DFT (r2SCAN) run on MgS (F-43m) finished: mean linear thermal expansion (1000 K) = 7.0 ppm/K, mean linear thermal expansion (1300 K) = 7.1 ppm/K
DFT (r2SCAN) run on BCl2KO3Zn2 (#155) finished: mean linear thermal expansion (100 K) = 6.3 ppm/K, mean linear thermal expansion (200 K) = 9.3 ppm/K, mean linear thermal expansion (300 K) = 10.3 ppm/K, mean linear thermal expansion (400 K) = 10.9 ppm/K, mean linear thermal expansion (500 K) = 11.2 ppm/K
DFT (r2SCAN) run on AlC2Zr3 MAX phase finished: mean linear thermal expansion (1000 K) = 8.0 ppm/K, mean linear thermal expansion (1300 K) = 8.1 ppm/K
DFT (r2SCAN) run on Ce2RhIn8 (P4/mmm) finished: mean linear thermal expansion (1000 K) = 14.4 ppm/K